Calculated properties

We ran DFT (r2SCAN) on a (11-20) slab of trigonal ThCu<sub>2</sub>P<sub>2</sub> in P-3m1, No. 164 (5.9 Å film) and found that its ionisation energy is 3.73 eV.
We ran vdW-DF3-opt2 on a neutral oxygen monovacancy (site 1 of 3) in a sheet of PdN<sub>2</sub>O<sub>6</sub> (36-atom cell) (remark: doubtful: it relaxed to a cell whose proportions differ from the given one's by over 8%) and found that its ionisation energy is 7.26 eV.
In the lab, BiSeI (Pnma) shows an ionisation energy of 6.3 eV (approximate, BiOI contamination on sample surface). When a 2D sheet of monoclinic bismuth selenoiodide (BiSeI) in P2<sub>1</sub>/m, No. 11 (3 layers) is calculated with PBEsol+D3(BJ), the ionisation energy is 6.00 eV.
When a (001) slab of monoclinic silver metaborate (AgBO<sub>2</sub>) in C2/c, No. 15 (3.8 Å film) is calculated with hybrid DFT (HSE06), the ionisation energy is 7.27 eV.
When a (010) slab of monoclinic HgSnS in P2<sub>1</sub>/m, No. 11 (9.9 Å film) is calculated with DFT-PBEsol, the ionisation energy is 4.25 eV.
We ran hybrid DFT (HSE06) on the (010) surface of Cs2NH5 in Cm (6.6 Å film) and found that its ionisation energy is 3.98 eV.
We ran BLYP on a (001) slab of alpha-cesium perrhenate in I4<sub>1</sub>/amd, No. 141 (14.7 Å film) and found that its ionisation energy is 7.22 eV.
When the (110) surface of MgSnN2 in I-42d (8.5 Å film) is calculated with MS1, the ionisation energy is 5.22 eV.